DFT (r2SCAN) gives ReSiO4 (I41md, #109) a maximal altermagnetic spin-splitting energy of 0.81 eV, an average altermagnetic spin splitting of 0.140 eV and an energy by which the lowest altermagnetic ordering is favored over its best non-AM competitor of 32.6 meV per magnetic atom. hybrid DFT (HSE06) gives ordered KW1.5Mo1.5Se3 (P321, #150) a theoretical direct band gap of 0.65 eV. DFT (r2SCAN) predicts that V4FeB2P (I4/mcm, #140) has a maximum magnetic moment on an individual atom of 2.11 Bohr magnetons, a μ0M of 0.00 T, an unsigned degree of spin polarisation at EF of 0.0 % and an energy of the lowest non-ferromagnetic order relative to the ferromagnetic state of -41 meV per magnetic atom. DFT (PBE) predicts that L10 NiZn (P4/mmm, #123) has a ρ of 8.53 g/cm3, a signed distance to the hull of all other phases (positive above) of -80 meV per atom, an atomisation energy per atom of 3.18 eV/atom and a DOS at the Fermi level of 0.30 per eV per atom. DFT (r2SCAN) predicts that beta-rhenium(IV) oxide has a theoretical direct band gap of 0.61 eV. r2SCAN+rVV10 gives Gd2PI2 (P-3m1, #164) a volume of 31.2 Å^3/atom. r2SCAN+rVV10 gives Cs2GaSnBr6 (R3m, #160) a ρ of 4.38 g/cm3 and an atomisation energy per atom of 3.04 eV/atom. r2SCAN+U predicts that Ba6Ni5O16 (Cm, #8) (remark: the magnetic order is undecided) has a total magnetic moment per atom of 0.15 μB per atom. PBEsol+DMFT at 600 K predicts that Cs2Li2CrSe4 (Ibam, #72) (double counting: following, kelvin: 600) has a magnetic-ion share of the DOS at whichever edge of that gap has the smaller share of 48 %. DFT (r2SCAN) predicts that ZnS (I-43d) has a ρ of 4.26 g/cm3, a signed distance to the hull of all other phases (positive above) of 170 meV per atom and an atomisation energy per atom of 3.02 eV/atom. In experiments on ZnS (phase not stated), the cohesive energy is 3.16 eV per atom. In experiments on ZnS (β, hexagonal 6mm, P63mc), the density is 4.1 g/cm³ (single crystal). hybrid DFT (HSE06) gives ordered Na0.5Li0.5BaF3 (Cmc21, #36) a theoretical band gap of 8.18 eV. r2SCAN+U predicts that CuNiO2 (P4/mmm, #123) has a volume of 9.2 Å^3/atom.